Simulation summary

- 4H-SiC, B_Si–V_Si center, Si(h)–Si(h) pair, M = 2 μB (q = -1), M = 3 μB (q = -2), metastable at q = -1: HISS (remark: may be a broken-symmetry spin state; the spin is unsure; the pair isn't bound at some charges; this method missed its lab check) (-1/-2) CTL above the VBM 2.20 eV, (-1/-2) CTL below the CBM 1.48 eV
- α-quartz SiO2, B_Si–V_O center, charge +1, C1 symmetry, local vibrational mode: the 4th highest of 4, in a phonon gap: DFT (r2SCAN) (remark: may lie within the host's longitudinal optical band) normalised kinetic energy distribution (KED) weight of the Si atom contributing more to the mode out of 2 nearby 0.29, fraction of the mode's kinetic energy on one O atom 1.37 Å from the defect B atom 0.26, kinetic energy distribution (KED) fraction for the B atom in the defect 0.14, mode kinetic energy fraction on the smaller contributor of 2 nearby Si atoms 0.12, fraction of the mode's kinetic energy on one O atom 1.36 Å from the defect B atom 0.10
- boron–palladium neutral-atom pair in isolation, lowest-lying electronic state obtained: scalar-relativistic r2SCAN energy of the HOMO with the atoms 1.5 Å apart -4.62 eV
- β-Si3N4, P_Si center, charge 0, spin 1/2, about C1 symmetry, nucleus: N with 1 P at 1.67 Å and 2 Si at 1.74 to 1.76 Å, 1.67 Å from the atom with the most spin: PBEsol on HSE06 geometries (remark: this charge is never the stable one) ¹⁴N isotropic hyperfine coupling constant 59.0 MHz, ¹⁴N dipolar HFCC A_dip (A∥ = A_iso + 2A_dip) 3.14 MHz, ¹⁴N nuclear quadrupole coupling constant -2.35 MHz, N↑ − N↓ in the atom's Voronoi cell 0.091 electrons
- B/P co-doped amorphous silica (3 B and 2 P per 14 Si, Si28B6P4O75 supercell), reaction Si-O + H2 → Si-H + H-O of one molecule with one Si-O bond, 3-bond average, typical sites: r2SCAN on r2SCAN+rVV10 geometries (remark: barely checked against measurements; the glass is a bond-switching model; probably about 0.2 eV too low, to judge by coupled cluster on molecules; at some sites a higher saddle may lie on the way) saddle-point energy (isolated molecule + pristine glass taken as zero) 2.75 eV, barrier to reaction from the molecule's energetically most favourable state beside the bond 2.58 eV
- bare W(110), O atom (in Cl3MoO; bonded to Mo, and to W of the surface) of the adsorbed product of the step MoOCl4 → MoOCl3* + Cl*, coverage 0.88 per nm²: RPBE ΔSCF on r2SCAN+rVV10 geometries (remark: not checked against measurements; not fully relaxed in its magnetic state; the product may have lower forms) O 1s CLS vs. Mo-bonded O in gas-phase MoOCl4 (WF of the adsorbate-free surface added) -4.25 eV
- GeO2 on Ge(001) (model 2), Ge atom (bonded to 1 O at 1.78 Å and 3 Ge at 2.43 to 2.44 Å; 2.4 Å from the defect's centre; 0.8 Å into the Ge from the interface) at a Ge dangling bond (backed by two O and one Ge) (charge +1; 0.2 Å into the amorphous GeO2 from the interface) in a stack: r2SCAN ΔSCF on HSE06 geometries (remark: atoms' shifts narrowly missed their lab check; one small model of the interface) Ge 2p core-level shift relative to the same atom in the defect-free structure 0.57 eV
- Ru(dmpd)2 adsorbed on Ru(10-15), dmpd: 2,4-dimethylpentadienyl: rev-vdW-DF2 (remark: this method missed its lab check on binding energies; some starts fell apart, so it may be short-lived) harmonic-oscillator adsorption free energy at 10 Pa, 200 °C -3.49 eV, harmonic-oscillator adsorption free energy at 10 Pa, 300 °C -3.20 eV, harmonic-oscillator adsorption free energy at 10 Pa, 400 °C -2.91 eV
- gas-phase EI fragmentation TeCl3 + e⁻ → [TeCl2]⁺ + Cl + 2e⁻: r2SCAN-D4//ωB97X-D3(BJ) (remark: not checked against measurements) thermochemical threshold at 0 K 10.56 eV
- gaseous SnMeI, name: iodo(methyl)tin: ωB97M-V//ωB97X-D3(BJ) (remark: not checked against measurements; probably a little low, as the bonds to iodine come out too short) vertical first electron affinity 1.19 eV, anion vertical electron detachment energy (VEDE) 1.42 eV
- gaseous SbHCl⁺, singlet, cation of: chlorohydridoantimony: ωB97X-D3(BJ) mode 1 harmonic frequency (3 modes sorted low to high) 462 cm⁻¹, mode 2 harmonic frequency (3 modes sorted low to high) 696 cm⁻¹, mode 3 harmonic frequency (3 modes sorted low to high) 2041 cm⁻¹
- wurtzite-type AlN with boron substituted on 20.8% of the cation sites, σ = 0, single SQS configuration, Al38B10N48: DFT (PBEsol) open-circuit LA velocity along c, v_L^D 11.05 km s⁻¹